LaAlSiO5 [C2/c] was studied in r2SCAN, where its volume equals 11.4 Å³/atom.